DFT results

r2SCAN on rescaled RPBE geometries gives S trapped at a vacancy in hexagonal Co (No. 194) (ferromagnetic state, vacancies in thermodynamic equilibrium, S2 pressure of 1 bar, provided no compound precipitates) (remark: not checked against measurements; this functional tends to overestimate metals' moments) a log10 of the solubility in S atoms per host atom (100 °C) of -2.0, a log10 of the solubility in S atoms per host atom (400 °C) of -2.5 and a log10 of the solubility in S atoms per host atom (800 °C) of -2.7. PBEsol on rescaled r2SCAN geometries predicts that a sulfur interstitial in hexagonal VSi2 (No. 180) (P_H2S = P_H2 = 1 bar, solid solution only, compounds not considered) (remark: not checked against measurements) has a log10 of the solubility in S atoms per host atom (100 °C) of -73.4, a log10 of the solubility in S atoms per host atom (400 °C) of -42.1 and a log10 of the solubility in S atoms per host atom (800 °C) of -27.5. RPBE on rescaled r2SCAN geometries gives a sulfur interstitial in cubic Ta (No. 229) (in equilibrium with S2 at 1 bar, compound phases excluded) (remark: not checked against measurements) a log10 of the solubility in S atoms per host atom (800 °C) of -2.6. PBEsol on rescaled r2SCAN geometries gives a sulfur interstitial in cubic Mo3Si (No. 223) (in equilibrium with S2 at 1 bar, compound phases excluded) (remark: not checked against measurements) a log10 of the solubility in S atoms per host atom (100 °C) of -66.9, a log10 of the solubility in S atoms per host atom (400 °C) of -39.0 and a log10 of the solubility in S atoms per host atom (800 °C) of -26.0.